Sr2UCu2S5 (C2/m) by PBEsol → min. internuclear distance 2.280 Å